Computed values

GGA-PBEsol gives an As substitutional on S in orthorhombic CuAl$_2$O$_2$S$_2$ (Imma) (site fraction 1/8) a substitution energy of 1.96 eV.
HSE06@PBE gives the orthorhombic Zn$_3$S$_2$Se (100) surface (Imm2) (t$_{film}$ = 9.6 Å) an electron affinity of 3.30 eV.
r²SCAN+rVV10 predicts that B11 ZrAg (P4/nmm) has a density of states within about 0.4 eV of the Fermi level of 0.522 states/eV per atom.
GGA-PBE gives tetragonal La$_3$Si$_2$ (P4/mbm) an energy of formation of -0.63 eV per atom.
MS2 predicts that a neutral O interstitial in Mg2GeSiO6 (R3) (40-atom cell) has a computed widest gap near the Fermi level of 4.272 eV and a computed gap between filled and empty levels of 4.272 eV.
PET-OMat-S (machine-learned potential) predicts that a Ge substitutional on Al in rhombohedral GaAlNP (R3m) (site fraction 1/7) has a substitution energy of 1.41 eV.
r²SCAN gives a Zn substitutional on Al (site 2 of 3) in tetragonal Ru$_8$CuAl$_7$ (I4/mmm) (site fraction 1/14) a substitution energy of 1.80 eV.
rigid-ion Morse (force field) gives the monoclinic MgSiO$_3$ (100) surface (C2/m) (t$_{film}$ = 6.2 Å) a surface energy of 0.87 J/m².